DFT results

HSE run on In5AlP4Sb2 in P1, Ge substituting for P (site 2 of 4), 1 in 8 finished: calculated widest DOS gap near the Fermi level EF = 0.435 eV, calculated occupied-unoccupied gap = 0.000 eV
GW (G0W0 from r2SCAN) run on rhombohedral Al4Ga3N7 in R3m, no. 160 finished: calculated widest DOS gap near the Fermi level EF = 4.395 eV, calculated occupied-unoccupied gap = 4.395 eV